When splitting of adsorbed cyclo[CH(SiI2)CHCHCHCH] into adsorbed Cp and adsorbed SiI2 on the Co/Si-terminated (100) facet of CoSi is calculated with harmonic transition-state theory on rev-vdW-DF2 (remark: this method missed its lab check on barriers; a bond is so stretched that an adsorbate may be little more than its pieces; the barrier may be far too high, as the path may not begin at the reactant's lowest pose), the log10 of the forward rate constant in s⁻¹ (200 °C) is 2.9, the log10 of the forward rate constant in s⁻¹ (300 °C) is 4.8 and the log10 of the forward rate constant in s⁻¹ (400 °C) is 6.1.
We ran r²SCAN+rVV10//rev-vdW-DF2 on CH3CH2CH adsorbed on Sc/Si-terminated ScSi(010) (axes c < a < b) (remark: the same calculation in rev-vdW-DF2 missed its lab check) and found that its formation energy (against CH4(g) and H2(g)) is 2.62 eV.
We ran ωB97X-D3(BJ) on gaseous Ga(tBu)⁺ (doublet, cation of: (tert-butyl)gallium) and found that its Ga-C distance (center to ligand) is 2.263 Å.
When an ordered monolayer of the phosphonic acid C12H11O3P (R-PO(OH)2 → RPO3H* + ½ H2, R = biphenyl-4-yl) on (110) face of bare tungsten (surface density 3.54 molecules per nm², 1 in each cell) is calculated with rev-vdW-DF2 (remark: not checked against measurements), the reaction energy per molecule (from the uncoated surface and the gas, negative if favourable) is -3.33 eV, the reaction energy per area (from the uncoated surface and the gas, negative if favourable) is -11.8 eV/nm² and the work function of the uncoated surface is 5.10 eV.
We ran DFT-r2SCAN on a Zn atom (with a share of the trapped electrons; neighbours O at 1.91, 1.92, 1.97 and 2.17 Å; nearest metal Zn at 2.74 Å; 2.82 Å from the defect) at an O vacancy (charge 0; the missing O was bonded to 4 Zn; nearest metals Zn at 1.5 Å, Zn at 1.8 Å, Zn at 1.9 Å, Zn at 2.8 Å and Zn at 3.3 Å) in amorphous InGaZnO_x (In/Ga/Zn molar ratio 1/1/4) (remark: a learned potential made the glass) and found that its gain of s electrons in the atom's sphere (relative to the same atom without the defect) is 0.07.
We ran rev-vdW-DF2 on the elementary step Al(CH3)3F* + TiF3* → Al(CH3)2F* + Ti(CH3)F3* on the Al-terminated (110) surface of γ-TiAl (remark: this method missed its lab check; a lower minimum lies just before the saddle) and found that its activation barrier from the separately adsorbed reactants is 0.58 eV.
We ran r²SCAN-D4//ωB97X-D3(BJ) on gaseous AlMe2(NMe3) (name: dimethyl(trimethylamine)aluminium) (remark: not checked against measurements) and found that its vertical ionization energy is 5.74 eV, its adiabatic ionization energy is 4.76 eV, its adiabatic electron affinity is -0.01 eV and its anion vertical detachment energy is 0.54 eV.
We ran transition-state theory on ωB97M-V//r²SCAN+rVV10 on the reaction O-H* + MoO2Cl2 → O-MoO2Cl* + HCl at a full inhibitor layer of pivalic acid (bound by tBuCOOH + OH* → C5H9O2* + H2O; 2.8 per nm²) on amorphous SiO2 with 4.1 OH/nm² (surface cell area 1.45 nm², p = 10 Pa) (remark: not checked against measurements; one patch of a glass that a learned potential made; the slab has a lower form; with estimated vibrations) and found that its log10 of the net rate per site in s⁻¹, ignoring competing reactions (250 °C) is -0.5, its log10 of the net rate per site in s⁻¹, ignoring competing reactions (400 °C) is -0.6 and its log10 of the net rate per site in s⁻¹, ignoring competing reactions (550 °C) is -0.6.
When Y_Cu at the unstable stacking fault along the 1/6[11-2] slip path on (111) in Cu (Fm-3m, no. 225) is calculated with DFT-r2SCAN (remark: not checked against measurements), the segregation energy (on the site nearest the fault plane, negative if bound) is -0.220 eV and the change in the fault energy per 1% of sites (estimated for a dilute random solution) is -12.4 mJ/m².
When wurtzite Al0.67Sc0.33N containing 16.7 at.% yttrium relative to total cations (zero external stress, random alloy modelled by one Al24Sc16Y8N48 SQS) is calculated with DFT-PBEsol (remark: the same calculation in HSE06 missed its lab check), the calculated band gap (counting any defect levels) is 2.6 eV.
We ran DFT-PBEsol on wurtzite ZnO ((0001) film at +2% biaxial strain, single domain) (remark: not checked against measurements; may be wrong, to judge by measurements) and found that its piezoelectric constant d33,f of a clamped film (along its normal) is 8.55 pm/V.
When the lithium–oxygen complex (Li_i–O_i) in Si-I (charge +1, Cs symmetry, local vibrational mode: the highest of 4) is calculated with PBEsol at r²SCAN's lattice, the harmonic wavenumber (64-site cell, one k-point) is 1016 cm-1.
When a Si atom (in F3Si; bonded to 3 F, and to N of the surface) of reacted SiF4 (split into F3Si (on Al and N) and F (on Al)) on bare, unpassivated (10-10) AlN (surface coverage 1.08 nm⁻²) is calculated with PBEsol ΔSCF on r²SCAN+rVV10 geometries (remark: its lab check passed, but had no case like this; other products may be lower), the core-level Si 2p3/2 binding energy (from the vacuum level of the adsorbate-free surface, calibrated to one measured line) is 108.80 eV.
We ran HSE06 (partly with r²SCAN force constants) + T-matrix and Boltzmann transport on a manganese-for-silicon substitution (MnSi) in beta-Si3N4 (q = -2, S = 5/2, n_def = 1×10²⁰ cm⁻³, without phonon–carrier scattering, orientational average) (remark: the same calculation in r2SCAN missed its lab check on dopants that give free carriers; the defect's scattering is probably a little low; leaves out scattering by the defect's spin or reorientation; may not be converged in the phonon mesh; this method makes the pure crystal's conductivity far too high; a defect's relative effect may be much too large) and found that its reduction of the lattice thermal conductivity at 300 K is 64 %.
When the gas-phase ion-pair formation e⁻ + C2HF5 → CHF2CF2⁺ + F⁻ + e⁻ (parent molecule: pentafluoroethane) is calculated with B2GP-PLYP-D3(BJ)//ωB97X-D3(BJ) (remark: not checked against measurements), the thermochemical threshold energy at 0 K is 10.84 eV.
We ran RPBE-D3//r²SCAN+rVV10 on an adsorbed F atom on Ge(100)-2×1 with each dimer capped by one OH and one H and all OH groups along one side of the row (coverage of 0.78 nm⁻²) (remark: not checked against measurements; a bond of the surface opens) and found that its adsorption energy (negative if bound) is -3.33 eV and its adsorption energy (against half a free F2 molecule) is -2.35 eV.
When the reaction [C4H9O3P]H* + MoO2Cl2 → [C4H9O3P]MoO2Cl* + HCl at a full inhibitor layer of butylphosphonic acid (bound by BuPO3H2 + OH* → PC4H10O3* + H2O; 3.4 per nm²), less one molecule per cell, on amorphous MoO3 with an OH density of 4.1 nm⁻², as a model of native Mo oxide (cell footprint 1.46 nm²) is calculated with ωB97M-V//r²SCAN+rVV10 (remark: not checked against measurements; a structure isn't fully relaxed; one patch of a glass that a learned potential made; the reference layer relaxed to a lower form), the reaction energy (from the separated reactants to the separated products) is -0.38 eV.
When dissociative electron attachment to gas-phase SiFBr2I yielding SiBr2I⁻ + F is calculated with r²SCAN-D4//ωB97X-D3(BJ) (remark: not checked against measurements), the thermochemical threshold energy at 0 K is 3.18 eV.
When CuS2 (Pnnm, no. 58) is calculated with TASK (remark: not checked against measurements), the ballistic conductance per area (across the (111) plane) is 0.614 ×10¹⁵ S/m² and the ballistic conductance per area (mean over all planes) is 0.613 ×10¹⁵ S/m².
When the reaction SiH3I* → SiH2I* + H* on Si-terminated tetragonal WSi2(112) is calculated with r²SCAN+rVV10//rev-vdW-DF2 (remark: not checked against measurements), the reaction energy (each species adsorbed separately) is -1.32 eV.
When oxygen vacancy in amorphous mixed In–Ga oxide, metal ratio In:Ga = 1:5 (mean for 16 oxygen sites, each surrounded by 3 Ga) is calculated with DFT-HSE06 (remark: a learned potential made the glass; not checked against measurements; the RPA puts such levels lower in energy), the transition level below conduction band (+2/0, after any downhill hop at each charge) is -0.04 eV and the transition level below conduction band (+2/0, with both charges kept at one site) is 0.26 eV.
We ran r²SCAN on rescaled PBEsol geometries on a free-standing 0.86 nm diameter [100] nanowire of Pt (Fm-3m) (15 atoms per repeat) (remark: this method missed its lab check on elements' work functions) and found that its work function is 5.33 eV.
We ran DFT-r2SCAN on the ruthenium interstitial (Ru_i) in CoSi2 (Fm-3m, no. 225) (remark: not checked against measurements) and found that its formation energy relative to that of Ru's most stable site (extreme Co-rich limit, where a native defect costs no energy) is 0.00 eV, its formation energy relative to that of Ru's most stable site (extreme Si-rich limit, where a native defect costs no energy) is 0.44 eV and its formation energy relative to that of Ru's most stable site (chemical potentials midway between their two extremes) is 0.00 eV.
When an O atom (bonded to 1 Ga and 3 Zn; 3.69 Å from the defect) at an O vacancy holding one H (charge -1; as H on metal; the missing O was bonded to 2 Ga and 1 Zn; nearest metals Ga at 1.8 Å, Zn at 2.0 Å, Ga at 2.4 Å, Zn at 2.5 Å and Zn at 3.1 Å) in amorphous InGaZnO_x (In/Ga/Zn molar ratio 1/3/6) is calculated with DFT-r2SCAN (remark: not checked against measurements; a learned potential made the glass; it may ionize in a larger cell; metals trap two of the electrons, and in HSE06 such forms are almost never as stable as charge +1; without the cell's charged background, about 0.2 eV higher per unit of positive charge; with the core hole its sign may differ), the initial-state O 1s binding-energy shift (relative to its element's mean in the defect-free film) is 0.27 eV and the initial-state O 1s binding-energy shift (relative to the same atom without the defect) is 0.07 eV.
We ran r²SCAN-D4//ωB97X-D3(BJ) on the gas-phase dissociative ionization e⁻ + ZnMe2(NH3) → ZnMe(NH3)⁺ + CH3 + 2 e⁻ (remark: not checked against measurements) and found that its thermochemical threshold energy at 0 K is 8.00 eV.
We ran ωB97M-V//ωB97X-D3(BJ) on the gas-phase reaction RuCp2 + SiCl(OSiH3)3 → RuCpCl + Si(OSiH3)3(cyclo[CHCHCHCHCH]) (second reactant: a molecular model of a chloride; surface modeled: silica) and found that its Eckart tunneling factor at the highest transition state (100 °C) is 1, its Eckart tunneling factor at the highest transition state (200 °C) is 1, its Eckart tunneling factor at the highest transition state (300 °C) is 1 and its Eckart tunneling factor at the highest transition state (400 °C) is 1.
When one Y atom on free-standing monolayer 1H-MoS2 with three empty S columns about one ring is calculated with RPBE on r²SCAN+rVV10 geometries (remark: not checked against measurements; leaving the opening costs more), the barrier to pass through the sheet from where it lands is 3.44 eV.
When the dissociation of adsorbed HCOOH into adsorbed HCOO and H on Mo(110) with 1.7 preadsorbed ethylbenzene molecules per nm² (1.75 nm² cell, PhEt: ethylbenzene) is calculated with RPBE//rev-vdW-DF2 (remark: the search may have missed a lower arrangement of the layer; any barrier to entering the layer is left out), the energy of the transition state relative to the gas-phase reactant is 0.21 eV.
We ran DFT-PBEsol on the indium–vacancy complex (InIr–VIr) in fcc Ir (Fm-3m, no. 225) (most stable configuration on the diffusion path) (remark: this method missed its lab check) and found that its relaxation volume is -0.6 Å³.
When a cluster of 6 Mo atoms on the clean rutile TiO2(110) surface (most stable structure located, not reacted with the substrate) is calculated with rev-vdW-DF2 (remark: the same calculation in r2SCAN+rVV10 missed its lab check; depends on the slab's thickness), the binding energy per atom against isolated adatoms (positive if bound) is 1.86 eV, the energy to detach one atom as an isolated adatom is 1.94 eV, the energy per atom relative to the bulk metal is 1.86 eV, the binding energy per atom against free atoms (positive if bound) is 4.90 eV, the energy to split into adsorbed clusters of 4 and 2 atoms is 2.97 eV and the energy to split into adsorbed clusters of 3 and 3 atoms is 3.49 eV.
We ran PBEsol ΔSCF on HSE06 geometries on a Si atom (bonded to 1 H at 1.48 Å, 1 O at 1.65 Å and 2 Si at 2.34 Å; 0.5 Å into the Si from the Si/SiO2 interface at the channel's upper face) in a stack of La-doped HfO2/SiO2 gate stack on Si(001) (remark: atoms' shifts narrowly missed their lab check; one small model of the interface; the frozen core made Si's shifts 12% too large in test molecules) and found that its core-level Si 2p binding-energy shift (relative to the mean line inside the Si) is 1.00 eV, its initial-state part of the Si 2p shift (relative to the mean line inside the Si) is 0.40 eV and its final-state (screening) part of the Si 2p shift (relative to the mean line inside the Si) is 0.60 eV.
We ran RPBE-D3//r²SCAN+rVV10 on Al(NMe2)3 adsorbed on Si0.5Ge0.5(100)-(2×1), with one H on each dimer atom (coverage 0.82 per nm², reacted: 1 of its N on 1 Si, its Al on 1 Ge, inserted into a surface bond, and in the surface 1 Ge-Si bond opened) (remark: not checked against measurements; one random arrangement of the alloy; counts from the monomer, though the vapour can be largely dimers; other products may be lower) and found that its reactive adsorption energy from the gas (negative if exothermic) is -0.79 eV.